DFT results

When a neutral Ir vacancy in Ta7Ir (space group Pm-3) (32-atom cell) is calculated with DFT (r2SCAN), the D(E) averaged from about 0.4 eV below to about 0.4 eV above EF is 0.892 states/eV per atom.
We ran hybrid DFT (HSE06) on the (010) surface of YbPtGe (space group Pnma) (6.5 Å film) and found that its D(E) averaged from about 0.2 eV below to about 0.2 eV above EF is 0.601 states/eV per atom.
When a neutral Co_Ru center (next to 4 Co, 2 Ge, 2 Ru and 6 Si) in Ru3Co3Ge2Si4 (space group No. 38) (36-atom simulation cell) is calculated with hybrid DFT (HSE06), the D(E) averaged from about 0.4 eV below to about 0.4 eV above EF is 0.204 states/eV per atom, the spin polarization ratio near the Fermi energy is 28.44 %, the net magnetic moment of the simulation cell (spin only) is 11.13 Bohr magnetons and the largest local spin magnetic moment μ_spin is 1.437 Bohr magnetons.
When a neutral C interstitial in Ir7Ga (space group Fm-3m) (32-atom cell) is calculated with DFT (r2SCAN), the D(E) averaged from about 0.4 eV below to about 0.4 eV above EF is 0.748 states/eV per atom.